Calculated properties

Ca2Pd3Au (#166), neutral Au-on-Pd antisite (AuPd), supercell of 24 atoms
functional: DFT-r2SCAN
electronic DOS in a window of about ±0.4 eV centered on the Fermi energy: 0.383 states/eV per atom

Ti5TaAl2C4 (#164), neutral Ti vacancy (VTi) (site 3 of 3), supercell of 48 atoms
functional: DFT-r2SCAN
electronic DOS in a window of about ±0.4 eV centered on the Fermi energy: 0.355 states/eV per atom

Yb4Rh7As6 (Im-3m), neutral As vacancy, 34-atom cell
functional: optPBE-vdW
remark: 4f moments left out
electronic DOS in a window of about ±0.4 eV centered on the Fermi energy: 0.439 states/eV per atom
largest local magnetic moment (spin contribution): 0.000 μB

ZrTiV2Si8 (#1)
functional: DFT-PBEsol
electronic DOS in a window of about ±0.4 eV centered on the Fermi energy: 0.495 states/eV per atom